According to DFT (PBE), HfTiSn2O8 (P3m1) ([0001] axis strained uniaxially by +0.5%) (remark: doubtful) has a hole mass (harmonic mean over directions) of 3.836 m_e.